DFT results

| Crystal | System | Method | Remark | Result |
|---|---|---|---|---|
| Ti at the Σ5 (310)[001] symmetric tilt grain boundary in bcc Mo | substituting for Mo, 3.19 solute atoms per nm² | LAK + Landauer transport | the same calculation in r2SCAN missed its lab check on pure metals' clean boundaries; the solute hardly binds there; the solute's site lies off the boundary plane; may not be converged | excess specific resistance relative to the clean boundary 0.141 fΩ m²; RA product 0.845 fΩ m²; mean electron reflection probability 50.0 %; Landauer conductance divided by cross-sectional area 0.5919 ×10¹⁵ S/m² |
| interstitial C at the (8 9̄ 1 5)/(4 3̄ 1̄ 1̄5) asymmetric grain boundary (86°) of hcp Ru | rank 35 among 84 sites, lowest MLIP energy first, solute density 0.97 nm⁻² | r²SCAN + Landauer transport | this method missed its lab check on pure metals' clean boundaries | excess specific resistance relative to the clean boundary 0.053 fΩ m²; RA product 0.867 fΩ m²; ⟨R⟩ for electrons impinging from the (8 9̄ 1 5) grain 55.9 %; ⟨R⟩ for electrons impinging from the (4 3̄ 1̄ 1̄5) grain 61.5 %; Landauer conductance divided by cross-sectional area 0.6774 ×10¹⁵ S/m² |
| Al at the Σ3 (112)[1-10] symmetric tilt grain boundary in fcc Cu | substituting for Cu, 3.19 solute atoms per nm² | LAK + Landauer transport | the same calculation in r2SCAN missed its lab check on pure metals' clean boundaries; may not be converged | excess specific resistance relative to the clean boundary 0.080 fΩ m²; RA product 0.190 fΩ m²; mean electron reflection probability 17.6 %; Landauer conductance divided by cross-sectional area 0.9272 ×10¹⁵ S/m² |